First-principles data

We ran HSE06 hybrid DFT on the zinc–iron complex (Zn_Si–Fe_i) in diamond cubic Si in Fd-3m (charge -1, spin 3/2, about C3v symmetry, nucleus: Si with 4 Si at 2.34 to 2.36 Å, 4.8 Å from the atom with the most spin, mean of 3 alike) (remark: the isotropic part lacks core polarization) and found that its principal ²⁹Si hyperfine value (smallest in size) is 2.11 MHz, its principal ²⁹Si hyperfine value (middle in size) is 3.22 MHz and its principal ²⁹Si hyperfine value (largest in size) is 3.33 MHz.